Computed values

A Si atom (bonded to H and 3 C) of intact adsorbed SiHMe3 on clean m-HfO₂(-111) (at a coverage of 0.76/nm²) was studied in r²SCAN+rVV10, where its internuclear distance of the silicon-hydrogen bond equals 1.51 angstrom, its internuclear distance of the silicon-carbon bond equals 1.86 angstrom and its height h above the top non-H atom of the adsorbate-free slab equals 1.9 angstrom.